{"compound": "SiMe3(NEt2) adsorbed on β-Si3N4(0001) with 6.0 F and 6.0 NH per nm²", "system": "undissociated, 0.67 molecules/nm²", "method": "RPBE-D3//r2SCAN+rVV10", "remark": "not checked against measurements", "adsorption energy (negative if bound) [eV]": -0.54}
{"compound": "gas-phase dissociation Zr(NCO)(OMe)3 → Zr(OMe)3 + NCO", "method": "B2GP-PLYP-D3(BJ)//ωB97X-D3(BJ)", "remark": "not checked against measurements", "bond dissociation energy at 0 K [eV]": 5.41}
{"compound": "reaction Ir(acac)(CO)2* + O* → Ir(CH3C(O)CC(CH3)O)(CO)2* + OH* on Ir(111)", "system": "acac: acetylacetonate", "method": "harmonic transition-state theory on rev-vdW-DF2", "remark": "this method missed its lab check on barriers", "log10 of the forward rate constant in s⁻¹ (200 °C, per site at unit coverages)": -2.9, "log10 of the forward rate constant in s⁻¹ (300 °C, per site at unit coverages)": -0.3, "log10 of the forward rate constant in s⁻¹ (400 °C, per site at unit coverages)": 1.5, "log10 of the backward rate constant in s⁻¹ (300 °C, per site at unit coverages)": 0.6}
{"compound": "gas-phase dissociative electron attachment e⁻ + PMe2(NHMe) → PMe2 + NHMe⁻", "method": "r2SCAN-D4//ωB97X-D3(BJ)", "remark": "not checked against measurements", "thermochemical threshold energy at 0 K [eV]": 2.63}
{"compound": "wurtzite AlN with Gd on 33.3% of the cation sites", "system": "stress-free, one quasi-random Al32Gd16N48 cell, uniform polarization reversal through the layered hexagonal structure", "method": "HSE06 on r2SCAN+rVV10 geometries", "remark": "not checked against measurements", "switching barrier [meV per formula unit]": 243.1}
{"compound": "IrSi", "space_group": "Pnma", "system": "randomly placed Ir vacancies, 12.0 per 100 lattice sites, or 24% of the Ir sites", "method": "PBEsol", "remark": "part may come from the host's own distortion; a cell changed shape, which a film might not allow", "root-mean-square displacement of the atoms from their lattice sites [Å]": 0.22, "largest principal strain against the perfect crystal at equal volume (in any cell, uncertain by up to 2 points) [%]": 5.9}
{"compound": "clean GaP(001)-2×4 with mixed dimers", "system": "reaction InCl(g) → InCl* (adsorption of a growth species), periodic cell with a 2.36 nm² cross section", "method": "rev-vdW-DF2//r2SCAN+rVV10", "remark": "not checked against measurements", "adsorption energy (negative if bound) [eV]": -1.22}
{"compound": "α-Al2O3", "system": "Al-site Ge (GeAl), charge 0, spin 1/2, about C3 symmetry, nucleus: Ge with 6 O at 1.97 to 2.12 Å, part of the defect and with the most spin", "method": "HSE06", "remark": "this charge is never the stable one", "quadrupole coupling eQVzz/h of ⁷³Ge [MHz]": -13.2, "field-gradient asymmetry η": 0.00, "net spin on the atom (in its Voronoi cell) [electrons]": 0.391, "net s spin on the atom (in its PAW sphere) [electrons]": 0.429, "net p spin on the atom (in its PAW sphere) [electrons]": -0.004, "net d spin on the atom (in its PAW sphere) [electrons]": -0.001}
{"compound": "gas-phase dissociative electron attachment e⁻ + TeMeBr → TeBr + CH3⁻", "method": "B2GP-PLYP-D3(BJ)//ωB97X-D3(BJ)", "remark": "not checked against measurements", "thermochemical threshold energy at 0 K [eV]": 2.18}
{"compound": "Pt", "space_group": "Fm-3m, No. 225", "system": "suspended (111)-oriented film, 0.9 nm in thickness,, decomposed using atomic-sphere projections, conduction along [10-1] at 300 K, film of 4 atomic planes", "method": "PBEsol", "share of the ballistic conductance (layer 1 from the top) [%]": 23.7, "share of the ballistic conductance (layer 2 from the top) [%]": 26.3}
{"compound": "gas-phase reaction CH3CH2OH + Si(OCH3)(OSiH3)3 → Si(OH)(OSiH3)3 + CH3CH2OCH3", "system": "second reactant: a molecular model of a methoxy group; surface modeled: silica", "method": "PW6B95-D3(BJ)//ωB97X-D3(BJ)", "remark": "not checked against measurements", "reaction enthalpy at 298 K [kJ/mol]": -15.7}
{"compound": "Cl substituting for Ir at the Σ5 (310)[001] symmetric tilt grain boundary in CsCl-type IrAl", "system": "one solute atom per 0.85 nm²", "method": "PBEsol", "remark": "not checked against measurements", "segregation energy from a substitutional site in bulk IrAl (negative if bound) (most stable site) [eV]": -1.98}
{"compound": "antipolar orthorhombic (Pbca) HfO2 with In on 12.5% of the cation sites and compensating vacancies on 3.12% of the O sites", "system": "stress-free, one quasi-random Hf28In4O62 cell", "method": "r2SCAN", "remark": "not checked against measurements", "shortest edge of the pseudocubic cell [Å]": 5.047, "middle edge of the pseudocubic cell [Å]": 5.063, "longest edge of the pseudocubic cell [Å]": 5.240}
{"compound": "reaction Ti(N(CH3)2)2* → Ti(N(CH3)2)* + N(CH3)2* on Al-terminated Al3Ti(110)", "method": "RPBE//rev-vdW-DF2", "remark": "this method puts whole depositions too far uphill; the program warned about an electronic state", "reaction energy (each species adsorbed separately) [eV]": 0.59}
{"compound": "Ag", "space_group": "Fm-3m, No. 225", "system": "coherent (111) twin boundary, 3% out-of-plane tensile strain, with work against the resulting constant stress counted in the energy", "method": "LDA on r2SCAN geometries", "remark": "not checked against measurements", "fault energy [mJ/m²]": 10.9}
{"compound": "gas-phase dissociative electron attachment e⁻ + BHMe2 → BMe2⁻ + H", "method": "r2SCAN-D4//ωB97X-D3(BJ)", "remark": "not checked against measurements", "thermochemical threshold energy at 0 K [eV]": 4.34}
{"compound": "reaction Ru(CH3)Cp(CO)2(g) + CH3CH2OH(g) → Ru(s) + CpH(g) + CH3CHO(g) + 2 CO(g) + CH4(g)", "method": "r2SCAN+rVV10//rev-vdW-DF2", "remark": "this method missed its lab check, putting depositions too far uphill", "electronic reaction energy [eV]": 2.13, "reaction free energy with each gas at 1 bar (200 °C) [eV]": -0.21, "reaction free energy with each gas at 1 bar (300 °C) [eV]": -0.64, "reaction free energy with each gas at 1 bar (400 °C) [eV]": -1.06}
{"compound": "BHI adsorbed on Cu(111)", "method": "rev-vdW-DF2", "remark": "some starts fell apart, so it may be short-lived", "shortest bond from adsorbate B to surface Cu [Å]": 2.07, "shortest bond from adsorbate I to surface Cu [Å]": 2.70, "B-H bond length within the adsorbate [Å]": 1.20, "B-I bond length within the adsorbate [Å]": 2.30}
{"compound": "loss of F⁻ from gaseous ScOF⁻ to give ScO", "method": "ωB97M-V//ωB97X-D3(BJ)", "remark": "not checked against measurements", "dissociation energy at 0 K [eV]": 3.87}
{"compound": "tetragonal (P42/nmc) phase of ZrO2 doped with Sm on 6.25% of cation sites, with 1.56% of the O sites vacant for charge compensation", "system": "relaxed lattice parameters and positions (zero stress), one Zr30Sm2O63 SQS, no configurational averaging", "method": "r2SCAN", "remark": "the same calculation in r2SCAN+rVV10 missed its lab check", "energy relative to the polar Pca21 phase [meV per formula unit]": 4.2}
{"compound": "bare Mo(110) versus amorphous Si3N4 with 4.3 NH2 and 4.3 NH per nm²", "system": "initial uptake of Mo(CO)6 after the inhibitor acetylacetone (enol) (100 Pa; a layer with a one-molecule gap in each cell wherever it stays), precursor at 10 Pa", "method": "transition-state theory on optB88-vdW//r2SCAN+rVV10 (no better than guessing on published processes)", "remark": "r2SCAN+rVV10 missed its lab check on sticking probabilities; first steps on ideal surfaces, not a film's selectivity; one patch of a glass that a learned potential made; the slab has a lower form; this approach missed its lab check on selectivity; uptake on Mo(110) is rough", "log10 of the uptake rate on Mo(110) over that on Si3N4 (150 °C)": 9.2, "log10 of the uptake rate on Mo(110) over that on Si3N4 (250 °C)": 7.6, "log10 of the uptake rate on Mo(110) over that on Si3N4 (350 °C)": 6.0}
{"compound": "fluorinated β-Ga2O3(010), with 2.9 terminal F and 8.7 bridging F per nm²", "system": "etch step HCl(g) → Cl (on 1 Ga) + H (on 1 F) (HCl splitting its H-Cl bond, starting over Ga and O), 1.37 nm² cell", "method": "HSE06-D3(BJ)//r2SCAN+rVV10", "remark": "the path only exchanges a proton, and ends with the molecule whole; the surface is metastable, as it has a lower form", "computed gap of the thin slab with its surface states (at the transition state) [eV]": 4.36, "computed gap of the thin slab with its surface states (with the products adsorbed) [eV]": 3.96}
{"compound": "Au", "space_group": "Fm-3m, No. 225", "system": "P substitutional (PAu)", "method": "RPBE + defect scattering theory", "residual resistivity in the dilute limit [μΩ cm per at.%]": 9.84}
{"compound": "zinc-doped P6₃mc GaN with 2.08% substitution on the gallium sublattice (9.2×10²⁰ dopant atoms/cm³)", "system": "neutral dopants in a periodic supercell, undoped r2SCAN lattice parameters, without SOC", "method": "LAK on r2SCAN geometries", "remark": "not checked against measurements", "band velocity relative to the undoped band's (corrected for the array's band folding, at the Fermi surface)": 0.88, "spectral weight kept by the unfolded band (at the Fermi surface) [%]": 73, "share of the band on Zn (at the Fermi surface) [%]": 6.5, "share of the band on the replaced atom before doping (at the Fermi surface) [%]": 0.5}